Compound  Symmetry  System  Theory  Remark  Isotropic part of the nitrogen-14 hyperfine tensor [MHz]  ¹⁴N anisotropic hyperfine constant b (A∥ = a + 2b) [MHz]  ¹⁴N quadrupole coupling constant e²qQ/h [MHz]  Quadrupolar asymmetry parameter ηQ  Voronoi atomic spin population ρ [electrons]  Spin-up minus spin-down s occupation in the atom's PAW sphere [electrons]
wurtzite AlN  P63mc  Zn on Al's site next to interstitial H, charge -1, spin 1/2, about Cs symmetry, nucleus: N with 4 Al at 1.87 to 1.92 Å and 1 H at 2.14 Å, 2.14 Å from the atom with the most spin  HSE06  this charge is never the stable one  11.9  3.03  0.13  0.79  0.053  0.005